DFT results

According to rSCAN, rhombohedral tantalum diselenide [R-3m] (-2.25% uniaxial strain along [11-20], other dimensions held) has a density of states within about 0.2 eV of the Fermi energy of 0.504 states/eV per atom and an average band velocity magnitude at EF of 5.319 10⁵ m/s.
At the r²SCAN level, hexagonal SrNi2Al9 [P6/mmm] shows an average volume per atom of 17.5 Å³ per atom.
According to HSE, trigonal In4N2PAs [P3m1] has a density of states within about 0.2 eV of the Fermi energy of 0.065 states/eV per atom.
At the GGA-PBEsol level, WC [Cmcm] shows a density of 14.79 g/cm^3, an average nearest-neighbor distance of 2.124 Å, a unit-cell edge length a of 3.017 Å, a b of 9.808 Å, a length of lattice vector c of 2.973 Å and an average distance from the C site to its 2 nearest neighbors of 2.124 Å. Experimentally, WC (hexagonal, P-6m2) has a density of 15.5 g/cm³.